First-principles data

HSE06 on r²SCAN+rVV10 geometries gives Pbcn HfO2 with Si on 3.12% of the cation sublattice and 3.12% of the O sublattice vacant, uncompensated (zero pressure, one Hf31SiO62 SQS) (remark: not checked against measurements) a shift of the highest occupied level from its position in the polar Pca2_1 phase, using anion alignment of -0.24 eV and a lowest unoccupied level relative to that of the polar Pca21 phase, aligned at the anions of -0.34 eV.

HSE06 on r²SCAN+rVV10 geometries predicts that (Y, Nb)-codoped t-ZrO2 (P42/nmc) with dopants on 6.25% and 6.25% of cation sites, respectively (zero pressure, one Zr28Y2Nb2O64 SQS) (remark: not checked against measurements) has a shift of the highest occupied level from its position in the polar Pca2_1 phase, using anion alignment of -0.17 eV and a lowest unoccupied level relative to that of the polar Pca21 phase, aligned at the anions of 0.00 eV.

HSE06 on r²SCAN+rVV10 geometries predicts that Nd-doped antipolar orthorhombic Pbca HfO2 with 6.25% Nd on the cation sites and 1.56% charge-compensating O vacancies on the O sites (zero pressure, one Hf30Nd2O63 SQS) (remark: not checked against measurements; 4f levels left out) has a shift of the highest occupied level from its position in the polar Pca2_1 phase, using anion alignment of -0.09 eV and a lowest unoccupied level relative to that of the polar Pca21 phase, aligned at the anions of 0.64 eV.

HSE06 on r²SCAN+rVV10 geometries predicts that Pbcn-HfO2 containing 3.12 at.% Nb (cation basis) and 1.56 at.% N (anion basis) (zero pressure, one Hf31NbO63N SQS) (remark: not checked against measurements) has a shift of the highest occupied level from its position in the polar Pca2_1 phase, using anion alignment of -0.10 eV and a lowest unoccupied level relative to that of the polar Pca21 phase, aligned at the anions of 0.17 eV.